Calculations on the breaking of the Y-O bond in a cluster model of Y2O3, Y(OH)F(H2O)-OY(OH)2(H2O), by aqueous H2O2 along a pathway that preserves the latter's O-O bond (3 further explicit waters, etchant at 1 mol/L, a path on which the metal first binds the new group) with ωB97M-V/SMD//B3LYP-D4 (remark: this method missed its lab check; the change with temperature is unreliable; the metal has fewer neighbors than in many solids, so may react far more easily than its film; the metal may hold too few waters; ωB97M-V's barriers on metals are below measured ones; forms with a further bridge, which can be much lower, were left out) yield a decadic logarithm of the Eyring–Polanyi rate per bond in s⁻¹ at 80 °C with etchant at 1 mol dm⁻³ of 6.1.